First-principles data

r2SCAN predicts that an O vacancy holding two H in amorphous In-Ga oxide (In:Ga = 1:2) (mean over sites) (remark: a learned potential made the glass; not checked against measurements) has a reaction energy per H for filling the vacancy from H2 gas (negative = favorable), charge state 0 when empty and 0 when filled, Fermi level at the CBM of 0.12 eV and a reaction energy per H for filling the vacancy from H2 gas (negative = favorable), charge state +2 when empty and 0 when filled, Fermi level at the CBM of 0.24 eV.
r2SCAN on r2SCAN+rVV10 geometries predicts that reacted O2 (split into 2 × O (on Al and Ru)) on clean RuAl(110) surface (1.00 nm⁻² coverage) (remark: other products may be lower) has a Φ_(surface+adsorbate) of 5.00 eV.
HSE06 predicts that V_Si in quartz (silicon dioxide) in P3_221 (total magnetization (μB): 0 for q = -2, 1 for q = -3) (remark: a lower electronic state was found; an unsure charge correction; one vibration describes it poorly; such values missed their lab check) has a mean number of phonons emitted (Huang–Rhys factor) on relaxing in charge state -2 from the charge -3 geometry of 78, an effective harmonic phonon energy of the q = -2 potential energy curve in the -2/-3 configuration coordinate diagram of 38 meV and an effective harmonic phonon energy of the q = -3 potential energy curve in the -2/-3 configuration coordinate diagram of 18 meV.
HSE06 on r2SCAN+rVV10 geometries predicts that wurtzite CaO (no external stress) (remark: not checked against measurements; the wurtzite cell's phonons weren't tested) has an energy relative to the rock-salt phase of 160.7 meV per formula unit.
r2SCAN+rVV10+SOC gives N on As's site in free-standing monolayer arsenene (buckled honeycomb) (remark: depends on the cell's size; such values missed their lab check) an ε(0/-1) − Ev of 1.96 eV, an Ec − ε(0/-1) of -0.17 eV and a (0/-1) charge transition level relative to the vacuum level of -3.58 eV.
r2SCAN+rVV10//rev-vdW-DF2 gives MoF6 adsorbed on the Si-terminated (10-11) surface of hexagonal MoSi2 (remark: the same calculation in rev-vdW-DF2 missed its lab check on binding energies; the surface itself rearranges) a Gibbs free energy change on adsorption (harmonic) at 200 °C and 10 Pa of -1.54 eV, a Gibbs free energy change on adsorption (harmonic) at 300 °C and 10 Pa of -1.32 eV and a Gibbs free energy change on adsorption (harmonic) at 400 °C and 10 Pa of -1.10 eV.
r2SCAN+SOC predicts that CaHg2 in P6/mmm (r2SCAN-relaxed structure) has a Sharvin conductance per unit area through the (0001) plane of 0.449 ×10¹⁵ S/m², a Sharvin conductance per unit area through the (10-10) plane of 0.394 ×10¹⁵ S/m², a Sharvin conductance per unit area through the (11-20) plane of 0.405 ×10¹⁵ S/m² and a Sharvin conductance per unit area through the (10-11) plane of 0.469 ×10¹⁵ S/m².
RPBE//r2SCAN+rVV10 predicts that the reaction Si2H6(g) → SiH3* + SiH3* (dissociative adsorption; the two halves go to the two atoms of one dimer) at whichever two nearby dimer atoms give the lowest path (bare Ge and bare Ge) on clean Ge(001)-2×1 (2.56 nm² cell) (remark: not checked against measurements) has an adsorption energy before reaction (negative if bound) of 0.38 eV and a reaction energy relative to the separated reactants of -1.04 eV.
r2SCAN + T-matrix and Boltzmann transport gives Ag_Al in α-aluminium oxide in R-3c (off-site Ag, q = -2, direction-averaged, carrier scattering not included) (remark: this method missed its lab check on dopants that give free carriers; the defect's scattering is probably a little low; may not be converged in the phonon mesh) a κph (T = 300 K, n_def = 1 × 10¹⁷ cm⁻³) of 39.5 W/(m·K), a phonon heat conductivity for 1 × 10¹⁸ defects per cubic centimetre at 300 K of 39.2 W/(m·K), a κL at 300 K with 1 × 10¹⁹ defects/cm³ of 36.6 W/(m·K), a lattice thermal conductivity at 300 K for a defect concentration of 1 × 10²⁰ cm⁻³ of 25.9 W/(m·K) and a κph (T = 300 K, n_def = 1 × 10²¹ cm⁻³) of 10.9 W/(m·K).
transition-state theory on r2SCAN+rVV10 (no better than guessing on published processes) predicts that the initial uptake of MoO2Cl2 with no inhibitor on bare Ir(111) versus amorphous HfO2 with 6.7 OH per nm² (precursor at 10 Pa) (remark: this method missed its lab check on sticking probabilities; first steps on ideal surfaces, not a film's selectivity; one patch of a glass that a learned potential made; this approach missed its lab check on selectivity; uptake on Ir(111) may be too high) has an orders of magnitude by which uptake on Ir(111) is faster than on HfO2 at 250 °C of 0.0 and an orders of magnitude by which uptake on Ir(111) is faster than on HfO2 at 400 °C of 0.0.
HISS gives H at an interstitial site in amorphous In-Zn oxide (In:Zn = 1:3 at. ratio) (EF at CBM, ½H2 as reference state, 153-atom structure no. 1) (remark: a learned potential made the glass; not checked against measurements; includes a lasting rearrangement of the glass) a defect formation energy at the lowest-energy site (q = -1, OH beside two trapped electrons) of -0.32 eV.
HSE06 (partly with r2SCAN force constants) + T-matrix and Boltzmann transport predicts that Zr_Si in zinc-blende Ge0.5Si0.5 (ordered structure, neutral charge state, off-center Zr, defect concentration 1×10²⁰ cm⁻³) (remark: the same calculation in r2SCAN missed its lab check; from a small supercell, whose images affect the defect strongly; the real, disordered material conducts heat much less well) has a mode-averaged phonon-defect scattering rate at ν = 0.5 THz of 0.056 ns⁻¹, a mode-averaged phonon-defect scattering rate at ν = 1 THz of 1.1 ns⁻¹, a mode-averaged phonon-defect scattering rate at ν = 1.5 THz of 8.9 ns⁻¹, a mode-averaged phonon-defect scattering rate at ν = 2 THz of 130 ns⁻¹, a mode-averaged phonon-defect scattering rate at ν = 3 THz of 140 ns⁻¹ and a mode-averaged phonon-defect scattering rate at ν = 4 THz of 100 ns⁻¹.